First-principles data

amorphous Al2O3 with 7.2 OH per nm², C atom (bonded to 2 H, N and C; one of 4 alike) of intact adsorbed Zr(NEtMe)4, coverage 0.45 per nm²; HSE06 ΔSCF on r2SCAN+rVV10 geometries (remark: not checked against measurements; one small patch, and a learned potential made the glass; the surface is metastable, as it has a lower form; at best metastable, as a reacted form is lower; a bond of the surface opens); core-level C 1s binding-energy shift (relative to C bonded to 2 H, N and C in gaseous Zr(NEtMe)4) -0.04 eV
dehydrated a-SiO2 (strained, exposed Si sites, 1.4 free OH nm⁻²), C atom (in C4H13N2Si; bonded to 3 H and N; one of 4 alike) of reacted SiH(NMe2)3 (split into C4H13N2Si (on O) and C2H6N (on Si)), coverage 0.69 per nm²; HSE06 ΔSCF on r2SCAN+rVV10 geometries (remark: not checked against measurements; one small patch, and a learned potential made the glass; the surface is metastable, as it has a lower form; other products may be lower); core-level C 1s binding-energy shift (relative to C bonded to 3 H and N in gaseous SiH(NMe2)3) 0.21 eV
bare monoclinic HfO2(001), C atom (bonded to 3 H and C; one of 2 alike) of intact adsorbed iPrOH, coverage 0.95 per nm²; r2SCAN ΔSCF on r2SCAN+rVV10 geometries (remark: not checked against measurements; the surface is metastable, as it has a lower form; at best metastable, as a reacted form is lower; a bond of the surface opens); core-level C 1s binding-energy shift (relative to C bonded to 3 H and C in gaseous iPrOH, a mean over 2 such atoms) 0.01 eV; initial-state part of the C 1s shift (relative to C bonded to 3 H and C in gaseous iPrOH, a mean over 2 such atoms) 1.14 eV; final-state (screening) part of the C 1s shift (relative to C bonded to 3 H and C in gaseous iPrOH, a mean over 2 such atoms) -1.13 eV
β-Si3N4 (0001) facet functionalized with NH2 at 6.0/nm² and NH at 6.0/nm², C atom (in a molecule with no bond to the surface; bonded to 3 H and O; one of 3 alike) of intact adsorbed Si(nPr)(OMe)3, coverage 0.67 per nm²; PBEsol ΔSCF on r2SCAN+rVV10 geometries (remark: not checked against measurements); core-level C 1s binding-energy shift (relative to C bonded to 3 H and O in gaseous Si(nPr)(OMe)3, a mean over 3 such atoms) -0.80 eV